First-principles data

At the transition-state theory on HSE06-D3(BJ)//r2SCAN+rVV10 level, H2 adsorbed on methylated amorphous SiO2 (a model of SiOCH), with 2.8 Si-CH3 and 1.4 OH per nm², carrying the product of O-H* + Ru(acac)2(CO)2 → O-Ru(acac)(CO)2* + Hacac (1.45 nm² cell) (remark: not checked against measurements; one patch of a glass that a learned potential made; the slab may have a lower form) shows an Arrhenius E_des for intact molecular desorption at 250 °C of 0.27 eV, a log10 of the rate constant for non-dissociative desorption in s⁻¹ at 150 °C of 12.2 and a log10 of the rate constant for non-dissociative desorption in s⁻¹ at 250 °C of 12.9.

At the transition-state theory on optB88-vdW//r2SCAN+rVV10 level, the reaction O-H* + Hf(MeCp)2Me(OMe) → O-Hf(MeCp)2(OMe)* + CH4 (Hf(MeCp)2Me(OMe) = methoxo(methyl)bis(methylcyclopentadienyl)hafnium) on H/O/TiN(111) with a full O layer on the next-layer N sites and an H:O ratio of 1:3, H sitting on O (surface cell area 1.62 nm², p = 10 Pa) (remark: not checked against measurements) shows an E_a for desorption of the gaseous product (Arrhenius, 250 °C) of 0.17 eV and a log10(k_des/s⁻¹) of the gaseous product at 250 °C of 11.4.